At the DFT-r2SCAN level, a Ga atom (bonded to 4 O; 3.91 Å from the defect) at an O vacancy holding one H (charge -1; as H on metal; the missing O was bonded to 2 In, 1 Ga and 1 Zn; nearest metals Zn at 1.8 Å, Ga at 1.9 Å, In at 2.0 Å, In at 2.6 Å and In at 3.8 Å) in InGaZnO4 (amorphous, low density, 5.24 g/cm³) (remark: not checked against measurements; a learned potential made the glass; it may ionize in a larger cell; metals trap two of the electrons, and in HSE06 such forms are almost never as stable as charge +1; without the cell's charged background, about 0.2 eV higher per unit of positive charge; with the core hole its sign may differ) shows an initial-state Ga 1s binding-energy shift (relative to its element's mean in the defect-free film) of -0.02 eV and an initial-state Ga 1s binding-energy shift (relative to the same atom without the defect) of -0.01 eV.